Calculated properties

We ran r²SCAN on interstitial Mg in Hg2SnSiP4 [I-4] (remark: with one Hg atom pushed out of its site, may include the filling of a band) and found that its voltage for inserting one magnesium atom is -0.59 V.

We ran r²SCAN+rVV10 on interstitial Mg in Cd5TeSe4 [P3m1] (remark: with one Cd atom pushed out of its site, may include the filling of a band) and found that its voltage for inserting one magnesium atom is -0.15 V.